First-principles data

| compound | case | theory | absolute HOMO level on the vacuum scale, atom side [eV] | energy of the lowest unoccupied state referenced to the atom-side vacuum level [eV] |
|---|---|---|---|---|
| one Ca atom on free-standing monolayer h-BN with a four-atom hole (one N and its three neighbours) whose 6 rim atoms each carry one H | where it lands, in a periodic sheet of 74 atoms | HSE06+rVV10 on r²SCAN+rVV10 geometries | -3.69 | -1.73 |
| isolated Cs atom on substrate-free 1H-MoSe$_2$ single layer with two side-by-side through-thickness Se divacancies | initial adsorption site, periodic layer of 77 atoms per supercell | HSE06+rVV10 on r²SCAN+rVV10 geometries | -4.56 | -3.70 |